Calculations on the AlPtSc (001) surface (No. 62) (3.8 Å film) with optPBE-vdW yield a WF of 3.38 eV.

With r²SCAN, we obtain for the ScY$_{2}$N$_{3}$ (11$\bar{2}$0) surface (No. 164) (10.0 Å film) an E$_{vac}$ − E$_{CBM}$ of 2.09 eV.

Calculations on francium astatide (FrAt) (No. 221) with HSE yield an a-axis lattice constant of 4.804 Å, a density ρ of 6.487 g cm⁻³, a mean nearest-neighbor separation of 4.160 Å and a shortest interatomic distance of 4.160 Å.

Calculations on Mg4Ag3Ge (R-3m) with SevenNet-l3i5 (machine-learned potential) yield a lowest optical phonon frequency at Γ (imaginary shown as negative) of 48.24 cm^-1.

Calculations on the AuMg$_{2}$BaSi (100) surface (No. 107) (4.5 Å film) with optB88-vdW (remark: doubtful) yield an electronic DOS in a window of about ±0.2 eV centered on the Fermi energy of 0.702 states/eV per atom.

With GGA-PBEsol, we obtain for the neutral point defect $\mathrm{V_{C}}$ (site 4 of 4) in Ta$_{5}$HfC$_{6}$ (No. 123) (48-atom cell) an electronic DOS in a window of about ±0.4 eV centered on the Fermi energy of 0.307 states/eV per atom.

Calculations on the ZnCuTe$_{2}$ (11$\bar{2}$0) surface (No. 156) (8.3 Å film) with GGA-PBEsol yield a surface energy γ of 0.40 J m⁻².

Calculations on the BiSc$_{2}$Se (10$\bar{1}$0) surface (No. 166) (5.7 Å film) with r²SCAN yield a WF of 3.60 eV.

With GGA-PBEsol, we obtain for Sn$_{3}$Pt$_{12}$Ti (No. 123) an electronic DOS in a window of about ±0.4 eV centered on the Fermi energy of 0.367 states/eV per atom.

With BLYP, we obtain for the point defect $\mathrm{Sn_{Hg}}$ in ZnHgCdS$_{3}$ (No. 4) (1 in 6) (remark: doubtful: it includes the strain energy of another functional's geometry) a substitution energy of 0.33 eV.

Calculations on the SnGaAu$_{3}$ (010) surface (No. 11) (4.2 Å film) with r²SCAN+SOC yield an electronic DOS in a window of about ±0.2 eV centered on the Fermi energy of 0.369 states/eV per atom.

With PET-OMat-S+D3(BJ) (machine-learned potential), we obtain for the (100) surface of In3Al2P2As3 (Imm2) (6.2 Å film) a surface energy γ of 0.85 J m⁻².

Calculations on PdPtSe$_{4}$ (No. 12) with PBEsol+DMFT yield a calculated band gap of 0.00 eV.

Calculations on the Bi$_{3}$Sr$_{4}$Ba$_{2}$O$_{2}$ (100) surface (No. 139) (7.6 Å film) with WC yield a surface energy γ of 0.71 J m⁻².

With PBEsol+D3, we obtain for the point defect $\mathrm{H_{F}}$ in K$_{3}$SeO$_{4}$F (No. 140) (1 in 4) a substitution energy of 5.17 eV.

With LDA, we obtain for a Mg(Sn)× center in SnGaMgN₃ (Cc) (calculated in a cell of 36 atoms) (remark: doubtful: the moment doesn't fit the electron count, so bands are partly filled on this k-mesh) a total spin moment m$_{s}$ of the cell of 1.703 Bohr magnetons and a maximum site-projected spin moment of 0.365 Bohr magnetons.

With MACE-MPA-0 (machine-learned potential), we obtain for the NiRb$_{2}$Br$_{5}$ (100) surface (No. 107) (11.1 Å film) a surface energy γ of 0.08 J m⁻².

With PET-MAD-S 1.6 (machine-learned potential), we obtain for ordered Ru$_{5}$Si$_{0.5}$Ge$_{0.5}$ (No. 12) a bulk modulus of 249 GPa.

Calculations on ordered Hf$_{0.75}$Ti$_{0.25}$S$_{0.75}$Se$_{1.25}$ (No. 6) with r²SCAN+D3(BJ) yield a mean interlayer distance of 6.064 Å.

Calculations on the neutral point defect $\mathrm{Rh_{Sn}}$ in SnRh$_{3}$ (No. 194) (24-atom cell) with r²SCAN yield a mean outward NN displacement Δr around the defect of -0.045 Å and a maximum host-atom displacement Δr$_{max}$ of 0.065 Å.

With HSE, we obtain for the CuBaBSe$_{3}$ (001) surface (No. 12) (21.2 Å film) a mean nearest-neighbor separation of 2.231 Å, a geometric slab thickness excluding atomic radii of 19.25 Å and a shortest interatomic distance of 1.921 Å.

Calculations on the Rh$_{4}$Fe (001) surface (No. 139) (9.2 Å film) with GGA-PBEsol (remark: not the ground state) yield an electronic DOS in a window of about ±0.2 eV centered on the Fermi energy of 1.655 states/eV per atom, a spin polarization near E$_{F}$ of 3.56 % and a maximum site-projected spin moment of 2.516 Bohr magnetons.

Calculations on the Sr$_{3}$SeTe$_{2}$ (001) surface (No. 71) (6.9 Å film) with HSE yield a surface energy γ of 0.61 J m⁻².

Calculations on AsP (No. 11) with r²SCAN+D3(BJ) yield an enthalpy of formation of 0.06 eV per atom.